Computed values

the study of adsorption in HSE06 (starting from r2SCAN+rVV10's structures) gives the (100) surface plane of Sn2Ni2NbSc (I-42d) (slab: large) an E_ads of CO (HSE06) of -2.15 eV.